First-principles data

We ran r2SCAN meta-GGA on AlY (Cmcm) and found that its mean Bader basin volume (Y) is 18.9 Å³ and its mean Bader basin volume (Al) is 32.2 Å³. We ran r2SCAN+rVV10 on C5H8F4N2O (C2/c) and found that its mean Bader basin volume (C) is 7.3 Å³, its mean Bader basin volume (H) is 5.7 Å³, its mean Bader basin volume (O) is 13.7 Å³, its mean Bader basin volume (N) is 9.3 Å³ and its mean Bader basin volume (F) is 13.7 Å³. When MoV2SiO6 (P1) is calculated with r2SCAN+U, the mean Bader basin volume (V) is 8.6 Å³, the mean Bader basin volume (Mo) is 12.2 Å³, the mean Bader basin volume (Si) is 2.6 Å³ and the mean Bader basin volume (O) is 11.3 Å³. We ran r2SCAN meta-GGA on Sn3Pt2NiY3 (P-62m) and found that its mean Bader basin volume (Y) is 15.0 Å³, its mean Bader basin volume (Ni) is 16.4 Å³, its mean Bader basin volume (Pt) is 28.1 Å³ and its mean Bader basin volume (Sn) is 23.7 Å³. We ran r2SCAN meta-GGA on Cu6Pt2Pd3 (R-3m) and found that its mean Bader basin volume (Pd) is 15.1 Å³, its mean Bader basin volume (Pt) is 16.2 Å³ and its mean Bader basin volume (Cu) is 11.4 Å³. When ordered CaTe0.5S0.5 (R-3m) is calculated with r2SCAN+rVV10, the mean Bader basin volume (Ca) is 14.0 Å³, the mean Bader basin volume (Te) is 45.2 Å³ and the mean Bader basin volume (S) is 35.3 Å³. We ran r2SCAN meta-GGA on BiLuYb2O6 (P2_1/c) and found that its mean Bader basin volume (Yb) is 13.1 Å³, its mean Bader basin volume (Lu) is 11.7 Å³, its mean Bader basin volume (Bi) is 17.8 Å³ and its mean Bader basin volume (O) is 14.3 Å³. When K4Na2Si6O15 (C2/c) is calculated with r2SCAN meta-GGA, the mean Bader basin volume (K) is 20.8 Å³, the mean Bader basin volume (Na) is 9.1 Å³, the mean Bader basin volume (Si) is 2.8 Å³ and the mean Bader basin volume (O) is 18.6 Å³. When Zr4NiSn (P4/mcc) is calculated with r2SCAN meta-GGA, the mean Bader basin volume (Zr) is 19.4 Å³, the mean Bader basin volume (Ni) is 20.5 Å³ and the mean Bader basin volume (Sn) is 27.0 Å³. When ZnNiY (P-62m) is calculated with r2SCAN meta-GGA, the mean Bader basin volume (Y) is 15.5 Å³, the mean Bader basin volume (Ni) is 19.5 Å³ and the mean Bader basin volume (Zn) is 17.9 Å³. We ran r2SCAN meta-GGA on La3Ga5SiO14 (P3) and found that its mean Bader basin volume (La) is 18.9 Å³, its mean Bader basin volume (Ga) is 7.9 Å³, its mean Bader basin volume (Si) is 2.9 Å³ and its mean Bader basin volume (O) is 14.0 Å³. When InCo2Y2 (Immm) is calculated with r2SCAN meta-GGA, the mean Bader basin volume (Y) is 16.7 Å³, the mean Bader basin volume (Co) is 21.1 Å³ and the mean Bader basin volume (In) is 27.5 Å³. We ran r2SCAN+rVV10 on Bi2PaRb (R-3m) and found that its mean Bader basin volume (Rb) is 31.2 Å³, its mean Bader basin volume (Pa) is 25.3 Å³ and its mean Bader basin volume (Bi) is 49.9 Å³. We ran r2SCAN+rVV10 on 1T-MnSe2 (P-3m1) and found that its mean Bader basin volume (Mn) is 10.2 Å³ and its mean Bader basin volume (Se) is 26.1 Å³. We ran r2SCAN+rVV10 on SmSbTe (P4/nmm) and found that its mean Bader basin volume (Sm) is 19.3 Å³, its mean Bader basin volume (Sb) is 30.3 Å³ and its mean Bader basin volume (Te) is 37.0 Å³. When orthorhombic perovskite TiBaO3 is calculated with r2SCAN meta-GGA, the mean Bader basin volume (Ba) is 20.6 Å³, the mean Bader basin volume (Ti) is 7.1 Å³ and the mean Bader basin volume (O) is 12.5 Å³.